Computed values

Within TASK on r2SCAN geometries, zinc-doped cubic BN (space group F-43m), 3.12% B-site substitution, 2.7×10²¹ cm⁻³ (neutral dopants in a periodic supercell, undoped r2SCAN lattice parameters, without SOC) (remark: not checked against measurements) is found to have a theoretical undoped host band gap of 5.444 eV.
the surface reaction Si₂Cl₆* → SiCl₂SiCl₃* + Cl* over Si-terminated NiSi₂(111) with a preadsorbed Cl density of 7.8 per nm² (supercell area of 1.15 nm²) was studied in optB88-vdW//rev-vdW-DF2 (remark: the same calculation in rev-vdW-DF2 missed its lab check on clean surfaces' barriers; the surface itself rearranges; the layer rearranges into a higher form than its reference, and a lower one may exist; the saddle is mainly another motion than the bond's breaking), where its activation barrier relative to the adsorbed reactant equals 3.04 eV, its TS energy vs. gas-phase reactant equals 2.50 eV and its change in apparent activation energy relative to the clean surface, both measured from the gas phase equals 2.52 eV.